the reaction CHCC* → CHC* + C* on Hf/N-terminated HfN(100) was studied in rev-vdW-DF2 (remark: not checked against measurements), where its reaction energy (each species adsorbed separately) equals 1.14 eV.

Within rev-vdW-DF2 on r²SCAN+rVV10 geometries, the reaction Si-C + CH3OH → Si-OCH3 + H-C of one molecule with one Si-C bond in amorphous silicon oxycarbide with 9% C and no H (modelled as Si42C10O64) (at one 1.97 Å bond picked for a low product, with the attacked Si bonded to 3 O and 1 C, and the leaving C to 4 Si at angles of 100°, 110° and 111° to the bond) (remark: the same calculation in r2SCAN+rVV10 missed its lab check on reaction energies; the glass is a bond-switching model) is found to have a reaction energy (from the free gas and the empty glass, negative if favourable) of -2.51 eV.

the reaction AlH2* + NiCl2* → AlH2Cl* + NiCl* on Al-terminated NiAl(100) was studied in r²SCAN+rVV10//rev-vdW-DF2 (remark: this method puts whole depositions too far uphill), where its reaction energy (each species adsorbed separately) equals 0.09 eV.

the dissociation of adsorbed CHCCHCHCHCCH into adsorbed CHCCHCHCHCC and H on Rh(100) was studied in rev-vdW-DF2 (remark: not checked against measurements), where its reaction energy (each species adsorbed separately) equals 0.24 eV.

Within RPBE//rev-vdW-DF2, the surface reaction CHN(C)CHCHN_ads → CHCHN_ads + CHNC_ads at the Co/Si-terminated (110) surface of CoSi2 (remark: not checked against measurements; the surface itself rearranges) is found to have a reaction energy (each species adsorbed separately) of -0.68 eV.

the reaction SiF* + H* → HF* + Si* on Ir(100) was studied in RPBE//rev-vdW-DF2 (remark: not checked against measurements), where its reaction energy (each species adsorbed separately) equals 2.02 eV.

The ligand transfer Cl* + Hdmae → dmae* + HCl (dmae = 2-dimethylaminoethoxide), which hands dmae to a top Ni atom (originally bonded to 5 Cl) on NiCl2(10-14) (1.44 nm² cell) was studied in HSE06-D3(BJ)//r²SCAN+rVV10 (remark: not checked against measurements; the product has a lower form), where its reaction energy (from the separated reactants to the separated products) equals -0.20 eV and its desorption energy of the gaseous product equals 0.35 eV.

ZrCl* → Zr* + Cl* on Al-terminated D0₂₃-ZrAl3(110) was studied in RPBE//rev-vdW-DF2 (remark: this method puts whole depositions too far uphill), where its reaction energy (each species adsorbed separately) equals 0.86 eV.

Within optB88-vdW//rev-vdW-DF2, dissociation of adsorbed SiFN(CH3)2 into adsorbed N(CH3)2 and SiF on the (110) surface of tetragonal MoSi2, Mo/Si-terminated (remark: not checked against measurements) is found to have a reaction energy (each species adsorbed separately) of 0.45 eV.

Within optB88-vdW//rev-vdW-DF2, the reaction Al(N(CH3)2)3* + CuCl* → Al(N(CH3)2)3Cl* + Cu* on Al/Cu-terminated θ-CuAl2(101) (remark: this method puts whole depositions too far uphill; the surface itself rearranges) is found to have a reaction energy (each species adsorbed separately) of -0.16 eV.

Within r²SCAN+rVV10//rev-vdW-DF2, the reaction HCl* + O* → OH* + Cl* on Al-terminated Ni2Al3(10-11) (remark: not checked against measurements) is found to have a reaction energy (each species adsorbed separately) of -1.57 eV.

Within r²SCAN+rVV10//rev-vdW-DF2, the reaction CCHCHCHCCHCHC* → CHCHCCHCHCHC* + C* on Pt(111) (remark: not checked against measurements) is found to have a reaction energy (each species adsorbed separately) of -0.45 eV.

the reaction O2* → 2 O* on Al/Cu-terminated η2-CuAl(001) (axes b < c < a) was studied in rev-vdW-DF2 (remark: not checked against measurements), where its reaction energy (each species adsorbed separately) equals -3.96 eV.

Within RPBE//rev-vdW-DF2, the reaction HCHO* → HCO* + H* on Ru(0001) precovered with 1.3 PhEt per nm² (1.59 nm² cell, PhEt: ethylbenzene) (remark: not checked against measurements; an adsorbed state may be short-lived) is found to have a reaction energy (each species adsorbed separately) of -0.52 eV.

Within rev-vdW-DF2 on r²SCAN+rVV10 geometries, the reaction Ga-O + HBr → Ga-Br + H-O of one molecule with one Ga-O bond in InGaZnO4 (amorphous) (site-averaged over 3 representative bonds) (remark: the same calculation in r2SCAN+rVV10 missed its lab check on reaction energies; a learned potential made the glass; the search is unsure in glasses with a metal; at some sites the attacked bond doesn't fully break; at some sites it includes a lasting rearrangement of the glass) is found to have a reaction energy (from the free gas and the empty glass, negative if favourable) of 1.77 eV.

Within RPBE//r²SCAN+rVV10, the etch step (*Si)2SiCl2 + Cl(g) → (*Si)SiCl3 + *Si• (Cl• breaking the Si-Si back bond; once the site has reacted with 1 Cl2) on Si0.5Ge0.5(100)-(2×1), with one Cl on each dimer atom (at a site where one Si atom starts bonded to Cl at 2.04, Cl at 2.06, Si at 2.33, Si at 2.34 Å, 1.22 nm² cell) (remark: not checked against measurements; includes the strain of a crowded layer; its electronic state is in doubt; one random arrangement of the alloy; without the halogen atom's spin-orbit coupling) is found to have a reaction energy (from the separated reactants to the product, at the best site found) of -1.69 eV.